When Pd6Cu5Sn [Cmmm] is calculated with DFT (r2SCAN), the real part of the dielectric function at 633 nm is -9.4 and the optical dielectric constant (imaginary part, 633 nm) is 17. When MoNi2Au [#123] is calculated with DFT (r2SCAN), the real part of the dielectric function at 633 nm is -2.3 and the optical dielectric constant (imaginary part, 633 nm) is 29.